compound; symmetry; case; functional; remark; result
AlGa2B2As5; P1; -; LDA; -; hole eff. mass (directional harmonic avg.) 0.183 m₀
C18H8N4O2; C2/m; pressurized to 1 GPa; rVV10; -; hole eff. mass (directional harmonic avg.) 1.758 m₀
Mo2W2SeTe7; P3m1; uniaxially strained by -1% along [1-100]; GLLB-SC; doubtful; hole eff. mass (directional harmonic avg.) 1.841 m₀
sinoite (Si2N2O); -; under +2.4% shear between [100] and [010]; LAK; -; hole eff. mass (directional harmonic avg.) 2.373 m₀
Ba3SrGe2O8; Amm2; +3% shear strain between [100] and [010]; r2SCAN; doubtful; hole eff. mass (directional harmonic avg.) 1.908 m₀
CsBr; Pm-3m; constrained to the TlBr lattice; GLLB-SC; -; hole eff. mass (directional harmonic avg.) 0.921 m₀
C4H5N3O2; P1; -; r²SCAN+D3(BJ)-ATM; -; hole eff. mass (directional harmonic avg.) 1.603 m₀
C3H9ClSi; P21/m; -; r2SCAN; doubtful; hole eff. mass (directional harmonic avg.) 2.118 m₀
Al8P7As; Fmm2; -; BLYP; -; hole eff. mass (directional harmonic avg.) 0.357 m₀
In2BaO4; R-3m; under +5.4% shear between [1-100] and [11-20]; r²SCAN+D3(BJ); doubtful; hole eff. mass (directional harmonic avg.) 2.574 m₀
GeO; Cmce; -; r²SCAN+rVV10; -; hole eff. mass (directional harmonic avg.) 0.964 m₀
In4C2SSe; I-4; -; MS2; -; hole eff. mass (directional harmonic avg.) 0.153 m₀
C2N4O4S3; C2/c; pressurized to 1.5 GPa; rVV10; -; hole eff. mass (directional harmonic avg.) 2.797 m₀
α-CF4; C2/c; at 0.5 GPa; r²SCAN+D3(BJ); doubtful; hole eff. mass (directional harmonic avg.) 7.524 m₀
BiSe2; C2/m; -; rev-vdW-DF2; -; hole eff. mass (directional harmonic avg.) 0.219 m₀
Cl; C2/m; -; r2SCAN; doubtful; hole eff. mass (directional harmonic avg.) 1.206 m₀
NbSeSH; R3m; uniaxially strained by -1.5% along [11-20]; r2SCAN; -; hole eff. mass (directional harmonic avg.) 0.746 m₀
SbAs3Te6; P21/m; +3.6% (001) biaxial strain, out-of-plane dimension fixed; PBEsol; doubtful: it relaxed to a cell whose proportions differ from the given one's by over 8%; "hole eff. mass (directional harmonic avg.) 0.316 m₀; E(ε) − E(0) 16.86 meV per atom; mean in-plane stress σ_∥ (positive = tensile) 2.292 GPa"
NaAs3O4I2; Amm2; at 2 GPa; TASK; -; hole eff. mass (directional harmonic avg.) 0.535 m₀
Y2O2Te; I4/mmm; +1% biaxial strain in the (110) plane; PBEsol; -; "hole eff. mass (directional harmonic avg.) 0.410 m₀; E(ε) − E(0) 2.014 meV per atom; mean in-plane stress σ_∥ (positive = tensile) 1.708 GPa"
C15H7Cl2N4O2; P21/c; -; LDA; -; hole eff. mass (directional harmonic avg.) 1.267 m₀
C4H5N3O5; P-1; at 3 GPa; rVV10; doubtful; hole eff. mass (directional harmonic avg.) 2.958 m₀
C8H18N2Se4; C2/m; constrained to the C8H18N2S4 lattice; rVV10; doubtful; hole eff. mass (directional harmonic avg.) 1.939 m₀
Ba5BiAsO2; Cm; -; HSE06; doubtful; hole eff. mass (directional harmonic avg.) 1.226 m₀
Y2ZnHfO6; C2/m; -; HSE06; doubtful; hole eff. mass (directional harmonic avg.) 0.833 m₀
Ga4HgAs4S; R3m; -; HLE17; -; hole eff. mass (directional harmonic avg.) 0.085 m₀
TlLiNaPO4; I-4; -; WC; doubtful; hole eff. mass (directional harmonic avg.) 1.104 m₀
AlAgSe2O8; C2/m; pressurized to 2 GPa; PBEsol; doubtful; hole eff. mass (directional harmonic avg.) 4.219 m₀
C4H4N6S2; C2/c; at 4 GPa; HLE16; doubtful; hole eff. mass (directional harmonic avg.) 3.370 m₀
Al5P2AsSb2; R3m; R3m ordered phase, 21% dissimilar pairs; N12; -; hole eff. mass (directional harmonic avg.) 0.292 m₀
TaO2; I41/a; under +1.5% shear between [110] and [001]; PBEsol; -; "hole eff. mass (directional harmonic avg.) 1.629 m₀; E(ε) − E(0) 0.781 meV per atom; shear stress τ 1.400 GPa"
PbBrCl; Cmmm; -; PBEsol; -; hole eff. mass (directional harmonic avg.) 0.992 m₀